Task: estimate the r²SCAN+rVV10 result for Y2Ni2S5 (space group P42/m, tetragonal).
Answer: density 4.39 g/cm³, energy above competing phases 132 meV/atom and cohesive energy 5.21 eV/atom

Q: What does DFT-r2SCAN give for Hf2B (space group P-3m1)?
A: The density is 12.47 g/cm³, the energy above competing phases is 45 meV/atom, the cohesive energy is 6.79 eV/atom and the states at Fermi level is 0.64 per eV per atom.

Task: estimate the DFT-r2SCAN result for GeRuO4 (space group P21/m, monoclinic).
Answer: density 6.61 g/cm³, energy above competing phases 3 meV/atom and cohesive energy 5.09 eV/atom

Q: What does r²SCAN+rVV10 give for TaVSbTe6 (space group P-31c, trigonal)?
A: The density is 6.97 g/cm³, the energy above competing phases is 119 meV/atom, the cohesive energy is 3.70 eV/atom and the states at Fermi level is 0.32 per eV per atom.

Q: What does DFT-r2SCAN give for V4ZnSi3 (space group C2/m, monoclinic)?
A: The density is 5.58 g/cm³, the energy above competing phases is 66 meV/atom, the cohesive energy is 4.72 eV/atom and the states at Fermi level is 0.56 per eV per atom.

Q: What does r²SCAN+rVV10 give for Bi2ZnZrO6 (space group Cc, monoclinic)?
A: The density is 7.48 g/cm³, the energy above competing phases is 93 meV/atom and the cohesive energy is 5.04 eV/atom.

Task: estimate the DFT-r2SCAN result for TiSi (space group Pnma, orthorhombic) (no spin).
Answer: density 4.28 g/cm³, cohesive energy 5.31 eV/atom and states at Fermi level 0.536 per eV per atom
When TiSi (FeB type, Pnma) is measured, the density is 4.34 g/cm³.

Q: What does DFT-r2SCAN give for SrGaSn5 (space group Cm)?
A: The density is 5.69 g/cm³, the energy above competing phases is 52 meV/atom, the cohesive energy is 3.22 eV/atom and the states at Fermi level is 0.05 per eV per atom.

Task: estimate the r²SCAN+U result for NaCa2Ni2O6 (space group C2/c, monoclinic).
Answer: density 4.33 g/cm³ and energy above competing phases 57 meV/atom

Task: estimate the r²SCAN+rVV10 result for InGaS3 (space group Cc, monoclinic).
Answer: density 3.90 g/cm³, energy above competing phases 47 meV/atom and cohesive energy 3.72 eV/atom

Task: estimate the DFT-r2SCAN result for W3Re2B4C3 (space group P3m1, trigonal).
Answer: density 14.23 g/cm³, energy above competing phases 19 meV/atom, cohesive energy 7.51 eV/atom and states at Fermi level 0.16 per eV per atom

Task: estimate the r²SCAN+U+rVV10 result for BiCoGeO5 (space group C2/c, monoclinic).
Answer: density 7.25 g/cm³ and energy above competing phases 63 meV/atom

Q: What does DFT-r2SCAN give for Y2ZnGeO6 (space group I41/a)?
A: The density is 5.48 g/cm³, the energy above competing phases is 35 meV/atom and the cohesive energy is 5.90 eV/atom.

Task: estimate the DFT-r2SCAN result for YBi2SbO7 (space group Amm2, orthorhombic) (no spin).
Answer: density 7.92 g/cm³ and cohesive energy 4.82 eV/atom

Task: estimate the r²SCAN+rVV10 result for Bi2S3 (space group R-3m, rhombohedral) (no spin).
Answer: density 6.52 g/cm³ and cohesive energy 3.29 eV/atom
In the lab, Bi2S3 (Pnma) shows a cohesive energy of 2.89 eV per atom (heats of formation). In the lab, Bi2S3 (bismuthinite, Pnma) shows a density of 6.78 g/cm³.

Task: estimate the DFT-r2SCAN result for SrGaS3 (space group P21/c).
Answer: density 3.57 g/cm³, energy above competing phases 64 meV/atom and cohesive energy 4.09 eV/atom